Simulation summary

Formula	Space group	System	Theory	Result
Cd4SSe3	Amm2	neutral S interstitial, 32-atom cell	PBEsol	calculated largest E$_{g}$ near the Fermi energy 0.580 eV; calculated energy gap between occupied and unoccupied states 0.580 eV
MgZn$_{7}$S$_{4}$Se$_{4}$	P1, No. 1	copper-for-zinc substitution (CuZn) (site 2 of 7), sublattice concentration 1/14	HSE06	calculated largest E$_{g}$ near the Fermi energy 1.884 eV; calculated energy gap between occupied and unoccupied states 0.000 eV; maximum spin magnetic moment on a single atom 0.300 Bohr magnetons